Simulation summary

| Compound | Symmetry | System | Method | Remark | Result |
|---|---|---|---|---|---|
| ZnSnSb2 | I-42d | (110) surface, 9.0 Å film | r2SCAN | doubtful: it includes the strain energy of another functional's geometry | γ_surf 0.54 J/m2 |
| Ga3PAs2 | #156 | (0001) biaxial strain ε = +0.5% (a {111} plane of the underlying cubic structure) | PBE | - | unit-cell edge length a 4.025 Å; c-axis length 9.782 Å |